DFT results

The initial uptake of tricarbonyl(2,3-dimethylbutadiene)ruthenium after the inhibitor acetic acid (100 Pa; a layer with a one-molecule gap in each cell wherever it stays, which leaves SiOCH with none) on uncovered Ru(0001) compared with a SiOCH surrogate, methylated amorphous SiO$_{2}$ carrying 2.8 Si-bound CH$_{3}$ and 1.4 OH per nm² (precursor at 10 Pa) was studied in transition-state theory on optB88-vdW//r2SCAN+rVV10 (no better than guessing on published processes) (remark: r2SCAN+rVV10 missed its lab check on sticking probabilities; first steps on ideal surfaces, not a film's selectivity; one patch of a glass that a learned potential made; the limits are for a further step that takes 1 s or no time; the slab may have a lower form; this approach missed its lab check on selectivity; uptake on Ru(0001) is rough; uptake on SiOCH may be too low), where its lower bound on the base-10 logarithm of the uptake rate on Ru(0001) relative to SiOCH at 250 °C equals -12.4, its lower bound on the base-10 logarithm of the uptake rate on Ru(0001) relative to SiOCH at 350 °C equals -10.4, its upper limit of log10 of the uptake rate on Ru(0001) over that on SiOCH at 250 °C equals -10.5 and its upper limit of log10 of the uptake rate on Ru(0001) over that on SiOCH at 350 °C equals -7.9.